Computed values

DFT (LDA) run on antipolar orthorhombic (Pbca) ZrO2 with Gd on 6.25% of the cation sites and compensating vacancies on 1.56% of the O sites, clamped to the polar phase's (001) plane at 0% biaxial strain, in its own lowest orientation, one quasi-random Zr30Gd2O63 cell (remark: not checked against measurements) finished: pseudocubic short-axis length = 5.018 angstrom, intermediate edge length of the pseudocubic cell = 5.043 angstrom, longest pseudocubic axis = 5.216 angstrom
r2SCAN + T-matrix and Boltzmann transport run on 4H-SiC [P63mc, No. 186], point defect Li(C), 4H polytype, quasi-cubic (k) C site, charge +3, Li relaxed off the site, like an interstitial beside a vacancy, no free-carrier scattering, 1e20 defects/cm³, averaged over directions (remark: this method missed its lab check on dopants that give free carriers; the defect's scattering is probably a little low) finished: LTC at 300 K with the defect modelled solely by changes in interatomic force constants = 166 W m⁻¹ K⁻¹
rev-vdW-DF2//r2SCAN+rVV10 run on bare W(110), reaction [C5H4N]* + Mo(CO)6 → [C5H4N]Mo(CO)5* + CO at a full inhibitor layer of pyridine (bound by pyridine → C5H4N* + ½ H2; 4.7 per nm²), 1.48 nm² cell (remark: not checked against measurements; a higher saddle may lie on the way) finished: energy of the transition state with respect to the separated reactants = 2.70 eV, transition-state energy relative to the adsorbed state = 3.03 eV
DFT-r2SCAN run on LiAl [Fd-3m, No. 227], point defect V(Li) finished: relaxation volume in a 256-site supercell = -5.6 Å^3, vacancy-to-nearest-Li distance = 2.49 angstrom
RPBE run on BH3/C54-TiSi2(001), clean surface, coverage 0.64 per nm², intact (remark: not checked against measurements; the thin slab distorts; the surface is metastable, as it has a lower form; a bond of the surface opens) finished: E_ad referenced to 0.5 B2H6 = -0.73 eV
PBEsol on r2SCAN+rVV10 geometries run on a free-standing (001) film of 6 cation layers cut from θ (C2/m) Al2O3, indexed on a 11.8 × 2.9 × 5.6 Å cell, 2×1 cell, with 2 NH3 taken up on each face per 34 Å² cell (remark: not checked against measurements; sensitive to the arrangement of H) finished: absolute electrostatic potential energy difference between the vacuum regions on either side of the slab = 0.00 eV
harmonic transition-state theory on optB88-vdW//rev-vdW-DF2 run on dissociation of adsorbed N2H4 into 2 adsorbed NH2 on Ru(0001) with 5.9 preadsorbed NH per nm², 1.02 nm² cell (remark: the same calculation in rev-vdW-DF2 missed its lab check on clean surfaces' barriers; the layer rearranges into a lower form than its reference) finished: log10 k_b (s⁻¹ per site, unit coverages) at 300 °C = -4.4
HSE06-D3(BJ) on r2SCAN+rVV10 geometries run on free-standing monolayer h-BN with a triangular nine-atom hole (six B and three N) whose 9 rim atoms each carry one H, in a periodic sheet of 96 atoms finished: calculated gap between the filled and empty levels at Γ = 5.16 eV
DFT-PBEsol run on polar orthorhombic (Pca21) ZrO2 with Ca on 3.12% of the cation sites and Mo on 3.12% of the cation sites, stress-free, one quasi-random Zr30CaMoO64 cell, uniform polarization reversal through the tetragonal structure (remark: not checked against measurements) finished: switching barrier E_b = 29.2 meV per formula unit, reaction energy of polarization switching, E_final − E_initial, without dopant rearrangement = -3.7 meV per formula unit, switched charge density along c divided by two (P_s) = 53.4 μC cm⁻²
DFT-r2SCAN run on Pca2_1 Hf0.5Zr0.5O2:(La,Sc) with 3.12% La and 3.12% Sc on the cation sublattice and 1.56% charge-compensating V_O on the O sublattice, stress-free, one quasi-random Hf15Zr15LaScO63 cell, uniform polarization reversal through the tetragonal structure (remark: the same calculation in r2SCAN+rVV10 missed its lab check; the tetragonal structure is distorted; real films switch at far lower fields) finished: intrinsic coercive field from max. dE/dP along the path, forward switching = 15.5 MV/cm, backward intrinsic coercive field (maximum-slope estimate from the switching path) = 10.6 MV/cm
PBEsol on rescaled r2SCAN geometries run on Ir [Fm-3m, No. 225], unsupported (100) film with a thickness of 1.16 nm, made, 6 atomic layers, with 6.7 F atoms/nm² adsorbed in an ordered layer on the top face, 300 K, current along [011] (remark: not checked against measurements) finished: width-normalized ballistic conductance at ΔE_F = -0.2 eV = 20.6 G₀/nm, width-normalized ballistic conductance at ΔE_F = -0.1 eV = 18.5 G₀/nm, width-normalized ballistic conductance at ΔE_F = +0.1 eV = 17.7 G₀/nm, width-normalized ballistic conductance at ΔE_F = +0.2 eV = 17.0 G₀/nm
rev-vdW-DF2 run on SiBr2Cl* → SiBr2* + Cl* on the Si-terminated TaSi2(10-12) surface (remark: this method missed its lab check) finished: energy barrier for the surface reaction from the adsorbed initial state = 0.15 eV